Computed values

Os_{i} migration in HfC [Fm-3m] was studied in r²SCAN, where its Bader atomic charge of osmium in the transition-state configuration equals 0.11 e, its μ(Os) at the transition state equals 0 μB, its relaxation volume at the saddle point equals 25.8 Å³, its minimum Os-C distance at the transition state equals 1.93 Å and its minimum Os-Hf distance at the transition state equals 2.21 Å.